DFT results

ZrTi3S2O6 in C2/m / DFT-PBE (remark: doubtful: the cell and its end members may not have kept one structure) / enthalpy of mixing ΔH_mix from the Cmmm end members ZrTi3O8 and ZrTi3S8 178.4 meV per atom